When As_{In} in ordered In0.5Al0.5P (#115) is calculated with DFT-HSE06, the distance from the As atom to its nearest neighbour, P (charge -1) is 2.44 Å, the displacement of the As atom from the lattice site (charge -1) is 0.53 Å, the distance from the As atom to its nearest neighbour, P (charge -2) is 2.39 Å and the displacement of the As atom from the lattice site (charge -2) is 0.89 Å.